Simulation summary

| Crystal | Space group | System | Functional | Result | experimental value |
|---|---|---|---|---|---|
| CuNiO2 | C2/m | - | HSE06, on the structure from r2SCAN+U | electronic dielectric constant 5.52 | - |
| bismuthinite (bismuth sulfide) | Pnma | - | HSE06 | calculated E_gap 1.98 eV | band gap 1.3 eV (298 K) |
| Pt2Ge | I4/mmm | (111) surface | r2SCAN | work function 5.02 eV | - |
| tetragonal Mg₄MnSe₅ | I4̄ | - | HSE06, on the structure from r2SCAN+rVV10, of the electrons alone, at long wavelengths | Δn 0.000; RI 2.107 | - |
| rhombohedral Ba₄O₃ | R3̄m | - | r2SCAN | ΔE_f -2.32 eV per atom | - |
| monoclinic Cd₂MgTe₃ | Cc | temperature: 300 | r2SCAN+rVV10 | κ_L,c(300 K) from DFT (r2SCAN) + phonon BTE 3.71 W/(m·K) | - |
| hexagonal Al₃C₄Hf₂ | P6₃/mmc | - | r2SCAN | ΔE_f -0.62 eV per atom | - |
| LaAsP | P21/c | - | r2SCAN | r2SCAN electron-phonon coupling constant λ at a doping of 0.05 holes per atom 0.552; ω_log (r2SCAN, 0.05 holes/atom) 14.8 meV; r2SCAN-based critical temperature for superconductivity in anisotropic theory under p-type doping of 0.05 holes per atom 2.8 K; r2SCAN-calculated critical temperature for superconductivity at a hole doping level of 0.05 per atom 2.7 K | - |
| cubic CaAl₂O₄ (monocalcium aluminate) | Fd3̄m | - | r2SCAN | electronic dielectric permittivity ε_el (r2SCAN meta-GGA) 3.14 | - |
| orthorhombic InLa₂N | Cmcm | - | a learned potential, harmonic, on a structure that the potential relaxed and DFT didn't | frequency of the softest zone-centre optic mode with a machine-learning interatomic potential (negative when imaginary) 56 cm-1; ω_max(Γ) (MLIP, no LO-TO splitting) 334 cm-1; minimum phonon frequency over cell-doubling q-points with a machine-learned interatomic potential (negative values denote imaginary frequencies) -8 cm-1; wavenumber of the largest imaginary mode from a machine-learned force field (written as negative, 0 if absent) -8 cm-1; upper limit of the phonon spectrum predicted by an ML potential 384 cm-1 | - |
| tetragonal GeHg₂P₄Si | I4̄ | - | HSE06 | calculated min. direct gap 1.42 eV; calculated band gap in the presence of spin-orbit coupling 1.41 eV | - |
| tetragonal Cu₂O₂Ra | I4₁/amd | - | HSE06 | HSE06 BTE lattice thermal conductivity κ_L in the best-conducting direction at room temperature 3.55 W/(m·K) | - |
| rhombohedral In₂Mg₃S₆ | R3 | - | r2SCAN+rVV10 | calculated E_gap 2.06 eV | - |
| orthorhombic Ba₃In₂N₄ | Pnna | - | HSE06 | calculated min. direct gap 2.15 eV; calculated band gap in the presence of spin-orbit coupling 2.07 eV; D_calc 6.31 g/cm^3; energy above the convex hull of competing phases 239 meV/atom | - |
| trigonal N₂OTi₆ | P3̄1m | - | r2SCAN | electrical resistivity of a square nanowire 8 nm wide at room temperature (r2SCAN, with any SOC correction) 45.3 uOhm cm; r2SCAN Drude scattering time τ of electrons at room temperature, including any SOC correction 10.5 fs; phonon-limited resistivity at 77 K from the Ziman formula (r2SCAN, including any spin-orbit correction) 3.39 uOhm cm; plasma frequency (r2SCAN, with any SOC correction) 3.05 eV; temperature coefficient of the phonon-limited resistivity at room temperature (r2SCAN, with any spin-orbit correction) 0.438 % per K; resistivity anisotropy ρ_max/ρ_min (r2SCAN, with any spin-orbit correction) 1.78 | - |
| cubic La₃MgN | Pm3̄m | - | PBEsol | average volume per atom 26.5 Å³/atom | - |